DFT results

* Sc₃Hf₂N [P6₃/mmc, #194]: r2SCAN meta-GGA (remark: the magnetic order is undecided) magnetic moment 0.30 μB per atom
* HgTiO3 [R3c]: r2SCAN+rVV10 magnetic moment 0.00 μB per atom
* LiAlTa₂Nb₂O₁₂ [Cmm2, #35]: r2SCAN meta-GGA magnetic moment 0.00 μB per atom
* BeZnGe2As4 [Pc]: r2SCAN meta-GGA magnetic moment 0.00 μB per atom
* WMoTeSe₃ [Pmn2₁, #31]: HSE06 hybrid DFT magnetic moment 0.00 μB per atom
* Ge15Si2 [F-43m]: HSE06 hybrid DFT magnetic moment 0.00 μB per atom
* Ni₃Ga₃Al [I4₁/acd, #142]: r2SCAN meta-GGA magnetic moment 0.00 μB per atom
* Sc₄SbTe₃ [I4/mmm, #139]: r2SCAN+rVV10 magnetic moment 0.00 μB per atom